Computed values

a 5-layer stack of BN in Ab Ba Cb Ba Ab stacking (sites labeled bottom to top, uppercase for anions and lowercase for cations) was studied in HSE06 on r²SCAN+rVV10 geometries (remark: not checked against measurements), where its average electrostatic potential at the atoms of layer 2 relative to those of layer 1 (layers numbered from the bottom) equals 19.0 mV, its average electrostatic potential at the atoms of layer 3 relative to those of layer 2 (layers numbered from the bottom) equals -112.3 mV, its average electrostatic potential at the atoms of layer 4 relative to those of layer 3 (layers numbered from the bottom) equals 112.3 mV and its average electrostatic potential at the atoms of layer 5 relative to those of layer 4 (layers numbered from the bottom) equals -19.0 mV.
Within DFT (LDA), 5L-WSe2 in the AbA/BaB/AcA/CbC/BcB stacking configuration (sites labeled bottom to top, uppercase for anions and lowercase for cations) (remark: not checked against measurements) is found to have an average electrostatic potential at the atoms of layer 2 relative to those of layer 1 (layers numbered from the bottom) of 12.1 mV, an average electrostatic potential at the atoms of layer 3 relative to those of layer 2 (layers numbered from the bottom) of -64.4 mV, an average electrostatic potential at the atoms of layer 4 relative to those of layer 3 (layers numbered from the bottom) of -63.9 mV and an average electrostatic potential at the atoms of layer 5 relative to those of layer 4 (layers numbered from the bottom) of -14.4 mV.